Compound & Functional & Remark & Shortest cobalt-cobalt bond from adsorbate to surface [angstrom] & Nearest surface Co distance from adsorbate N [angstrom] & Intramolecular Co–O bond length of the adsorbed species [angstrom] & Intramolecular N–O bond length of the adsorbed species [angstrom] \\
\hline
Co(NO) adsorbed on the Co(0001) surface & rev-vdW-DF2 & a ligand is bound by another atom than usual & 2.25 & 1.85 & 1.97 & 1.31 \\